| crystal | symmetry | case | theory | remark | eigenvalue of A(³¹P) closest to zero [MHz] | middle principal phosphorus-31 HFC value by magnitude [MHz] | ³¹P HFC A$_{zz}$ (principal value of largest magnitude) [MHz] |
|---|---|---|---|---|---|---|---|
| 3C-SiC | F-43m | P on Si's site next to interstitial H, 3C polytype, charge +1, spin 1/2, about C3v symmetry, nucleus: P with 1 H at 1.72 Å and 3 C at 1.77 Å, part of the defect and with the most spin | hybrid DFT (HSE06) | this charge is never the stable one; the isotropic part lacks core polarization | 181 | 181 | 730 |